DFT results

With r²SCAN+D4, we obtain for NH4I3 in R3m an atomic volume of 21.4 Å3/atom. Calculations on Au3Gd in Pm-3m with DFT (r2SCAN) yield a K0 of 104 GPa. With hybrid DFT (HSE06), we obtain for AgNa2Br3 in P-3m1 a calculated bandgap of 3.18 eV. Calculations on Li5PO in P21/m with r²SCAN+rVV10 yield an atomic volume of 11.5 Å3/atom. With DFT (r2SCAN), we obtain for Au3Mn in P6_3/mmc a net spin moment of 0.00 μB/atom. Calculations on PtCe2Si3 in P6/mmm with the free ion's multiplets yield an effective magnetic moment of the free f ion at 300 K of 2.6 μ_B. With rev-vdW-DF2, we obtain for SnNaAs in P6_3mc a net spin moment of 0.00 μB/atom. With r²SCAN+rVV10, we obtain for CaO in Pm-3m a net spin moment of 0.00 μB/atom. With derived from the RPA on formation and cohesion (on PBEsol's orbitals), we obtain for CsCl-type AuMg a ΔEf per Mg atom (RPA) of -1.19 eV. With DFT-PBE, we obtain for Pd2CaO4 in I4_1/a an E_form of -1.17 eV/atom. With r²SCAN+rVV10, we obtain for Rb2Tl8S5 in I422 an E_form of -0.58 eV/atom. With r²SCAN+U, we obtain for V2MnO7 in R-3 an E_form of -2.15 eV/atom. With DFT (r2SCAN), we obtain for orthorhombic CaVO3 in Pnma a crystallographic density Dx of 4.33 g/cc, an energy above the lowest-energy combination of other phases of -16 meV atom⁻¹, a cohesive energy per atom of 6.08 eV/atom and a DOS at EF of 0.31 per eV per atom. When it is measured, the density is 4.291 g/cm³ (perovskite type, X-ray cell volume). Calculations on Hf2MnSrO6 in Pmn2_1 with r²SCAN+U yield a net spin moment of 0.00 μB/atom. Calculations on elpasolite-type N2H8NaAlF6 with AFQMC on cohesion (against r²SCAN) yield a change in cohesive energy on going from DFT to auxiliary-field QMC of 0.03 eV/atom. With r²SCAN+rVV10, we obtain for IrTeI in F-43m a rigidity modulus of 20 GPa and an elastic modulus (E) of 51 GPa. With r²SCAN+U, we obtain for Co2OCl2 in Fddd a net spin moment of 0.00 μB/atom. With DFT (r2SCAN), we obtain for Ga2Co15Y2 in R-3m a crystallographic density Dx of 8.15 g/cc, an energy above the lowest-energy combination of other phases of 71 meV atom⁻¹, a cohesive energy per atom of 4.55 eV/atom and a DOS at EF of 0.67 per eV per atom. With DFT (r2SCAN), we obtain for ReCoOs2Ir4 in P4/nmm a maximum local moment m_max of 1.68 μ_B, a saturation magnetization of 0.00 T, an absolute spin polarisation at the Fermi level of 0.0 % and a ferromagnetic stabilization energy relative to the lowest competing magnetic order of -17 meV per magnetic atom. Calculations on NbOBr2Cl in C2 with r²SCAN+rVV10 yield an atomic volume of 25.2 Å3/atom. Calculations on W3Se4Br2Cl2 in Cm with r²SCAN+rVV10 yield an E_form of -0.74 eV/atom. With r²SCAN+rVV10, we obtain for BiAu2InO4 in C2/c an atomic volume of 16.2 Å3/atom. Calculations on vacancy-ordered double perovskite Cs2PtBr6 in Fm-3m (gap: HSE06, wavelength: 589, thickness: 500) with r²SCAN+rVV10 yield a calculated Kane energy EP of the lowest direct interband transition of 0.00 eV. With DFT (r2SCAN), we obtain for Be2Mg3Si5N10 in P1 a calculated Eg^dir of 5.11 eV.